DFT results

r2SCAN gives Hf-substituted GaAs (F-43m, Ga-site dopant fraction 6.25%, dopant concentration 1.4×10²¹ cm⁻³) (periodic arrangement of neutral dopant atoms, cell size and shape as in the undoped r2SCAN bulk) (remark: not checked against measurements) a calculated bandgap shift caused solely by the dopants' lattice strain of -0.138 eV.